{"compound": "Fe₄Pt₂Pd₅Ni₅", "space_group": "#8", "system": "Li incorporated on the Ni sublattice (site 3 of 3), 20% Li-doped", "method": "HSE06", "density of states within about 0.4 eV of the Fermi level [states/eV per atom]": 0.290, "spin polarisation near the Fermi level [%]": -32.08, "net spin moment of the cell [μB]": 19.61, "largest spin moment on one atom [μB]": 3.627}
{"compound": "Sr2LaCu9", "space_group": "C2/m", "system": "neutral Cu vacancy (site 1 of 3), 36-atom cell, from the pure elements", "method": "PBEsol", "defect formation energy [eV]": 0.77}
{"compound": "(11-20)-oriented Mo₃Ru₂Ni surface", "space_group": "#187", "system": "4.1-Å-thick slab", "method": "LDA", "remark": "doubtful: it includes the strain energy of another functional's geometry", "surface energy [J/m²]": 3.22}
{"compound": "Ag2TlAsS4", "space_group": "I222", "system": "(010) surface, 6.8 Å film", "method": "r2SCAN", "surface energy [J/m²]": 0.19}
{"compound": "(110)-oriented FeCoPdNi surface", "space_group": "#99", "system": "3.6-Å-thick slab", "method": "vdW-DF-C09", "density of states within about 0.2 eV of the Fermi level [states/eV per atom]": 1.056, "largest spin moment on one atom [μB]": 3.065}
{"compound": "NiPdTl₁₂", "space_group": "#139", "method": "PBEsol", "density of states within about 0.4 eV of the Fermi level [states/eV per atom]": 0.495, "highest zone-centre vibration of the computed cell [cm⁻¹]": 125.5}
{"compound": "(110)-oriented AgInSn surface", "space_group": "#216", "system": "7.0-Å-thick slab", "method": "GAM", "remark": "doubtful: it includes the strain energy of another functional's geometry", "surface energy [J/m²]": 0.32}
{"compound": "HfTiN2", "space_group": "R-3m", "system": "neutral Hf vacancy, 28-atom cell", "method": "PBEsol", "density of states within about 0.4 eV of the Fermi level [states/eV per atom]": 0.295}
{"compound": "Na₄LiI₅", "space_group": "#71", "method": "HSE06", "computed band gap [eV]": 4.70}
{"compound": "Ti₇AgC₈", "space_group": "#69", "system": "closely spaced impurity pair", "method": "r2SCAN", "density of states within about 0.4 eV of the Fermi level [states/eV per atom]": 0.256, "interaction energy of the pair (negative for attraction) [eV]": -0.090}
{"compound": "W3SiO8", "space_group": "Immm", "method": "r2SCAN", "energy of formation [eV per atom]": -2.18}
{"compound": "vacancy-ordered double perovskite cesium tellurium chloride", "method": "r2SCAN", "lattice constant a [Å]": 10.54, "measured": "a = 10.45 Å (J1_1 (K2PtCl6 type))"}